We ran DFT-PBE on TaNb$_5$Fe$_7$ (R3m, no. 160) (remark: doubtful: it includes the strain energy of another functional's geometry) and found that its mixing enthalpy with respect to R$\bar{3}$m Ta$_6$Fe$_7$ and R$\bar{3}$m Nb$_6$Fe$_7$ is -0.429 meV per atom.